one Al atom on a free-standing GaS monolayer missing one S atom from its upper face (adsorbed state for incidence from below) was studied in r2SCAN+rVV10, where its Al Bader charge equals 0.89 e, its Al magnetic moment (Hirshfeld) equals 0.00 μ_B, its total spin moment of the cell equals 1 μ_B and its shortest Al-S distance equals 2.65 Å.
An ordered monolayer of the phosphonic acid C11H25O3P (R-PO(OH)2 → RPO3H* + ½ H2, R = undecyl) on bare Mo(110) (3.58 molecules per nm², 1 per cell) was studied in rev-vdW-DF2, where its tail gauche bond count equals 0 per cell, its average number of bonds between adsorbate and surface, N_b equals 4 per molecule and its average distance from the adsorbate's O to the surface Mo atoms it is bonded to equals 2.33 Å.